Calculated properties

U<sub>3</sub>Ga<sub>5</sub> (space group Cmmm, orthorhombic), substitutional germanium on the gallium site (Ge<sub>Ga</sub>) (site 2 of 3), 20% Ge doping by PBEsol → density of states within about 0.4 eV of the Fermi level 1.557 states/eV per atom
ZrAg<sub>2</sub> (space group I4/mmm, tetragonal), (100) face, t<sub>film</sub> = 3.5 Å by PET-OMAD-S (machine-learned potential) → surface energy 1.7 J/m²
Sr<sub>6</sub>SiSn<sub>2</sub> (space group P31m, trigonal), neutral tin-site vacancy (V<sub>Sn</sub>), pure-element reservoirs, 27-atom supercell by HSE06 (remark: doubtful: it includes the strain energy of another functional's geometry) → formation energy 2.8 eV
AgCu<sub>3</sub>Au<sub>4</sub>Sn<sub>4</sub> (space group C2/m, monoclinic) by MACE-MPA-0 (machine-learned potential) → volume 19 Å³ per atom